DFT results

Ni16Sn15AsO48 (R3) was studied in r²SCAN+U (remark: the magnetic order is undecided), where its magnetic moment equals 0.00 μB per atom. CdCoDy (Cmcm) was studied in DFT (r2SCAN) (remark: 4f moments left out), where its magnetic moment equals 0.00 μB per atom. Within DFT (r2SCAN), Co7Sc3B2 (P63/mmc) is found to have a magnetic moment of 0.00 μB per atom. Ba2SrTi2O7 (I4/mmm) was studied in r²SCAN+rVV10, where its magnetic moment equals 0.00 μB per atom. Sr8Y3Cu8Nb4SiO32 (P1) was studied in DFT (r2SCAN), where its magnetic moment equals 0.00 μB per atom. Within DFT (r2SCAN), Bi8AlNi8Pr7 (F-43m) (remark: 4f moments left out) is found to have a magnetic moment of 0.00 μB per atom. Within r²SCAN+rVV10, BaTi4O9 (BT4) (Pmmn) is found to have a magnetic moment of 0.00 μB per atom. Within rev-vdW-DF2, InSbS (C2/m) is found to have a magnetic moment of 0.00 μB per atom. ZnCd2O3 (Imm2) was studied in DFT (r2SCAN), where its magnetic moment equals 0.00 μB per atom. Co4In3Sn (R-3m) was studied in DFT (r2SCAN), where its magnetic moment equals 0.41 μB per atom. Tl2Y5Te2 (Cmce) was studied in DFT (r2SCAN), where its magnetic moment equals 0.33 μB per atom. Within DFT (r2SCAN), Zn2Cu6Ge (P-1) is found to have a magnetic moment of 0.00 μB per atom. Hf24SnGe7O64 (P-42m) was studied in DFT (r2SCAN), where its magnetic moment equals 0.00 μB per atom. Within DFT (r2SCAN), Sn3Zr5Se (P63/mcm) is found to have a magnetic moment of 0.00 μB per atom. SmBi3O6 (R-3) was studied in DFT (r2SCAN) (remark: 4f moments left out), where its magnetic moment equals 0.00 μB per atom. RhNi4Nb (F-43m) was studied in DFT (r2SCAN), where its magnetic moment equals 0.30 μB per atom. Within r²SCAN+U, MnZnGeO4 (Pnma) is found to have a magnetic moment of 0.00 μB per atom. InNi2SbO6 (R3) was studied in DFT (r2SCAN), where its magnetic moment equals 0.00 μB per atom. Within hybrid DFT (HSE06), MgCo16Ge7O32 (Cm) (remark: the magnetic order is undecided) is found to have a magnetic moment of 0.89 μB per atom. hexagonal GST225 (P-3m1) was studied in r²SCAN+rVV10, where its magnetic moment equals 0.00 μB per atom. Within DFT (r2SCAN), Ga2BeSm2O7 (P-421m) (remark: 4f moments left out) is found to have a magnetic moment of 0.00 μB per atom. TiMnLiO4 (C2/c) was studied in r²SCAN+U, where its magnetic moment equals 0.00 μB per atom. Cu12RhO16P3 (P1) was studied in DFT (r2SCAN) (remark: the magnetic order is undecided), where its magnetic moment equals 0.04 μB per atom. Tc2Co3Ga (Cmmm) was studied in DFT (r2SCAN), where its magnetic moment equals 1.23 μB per atom.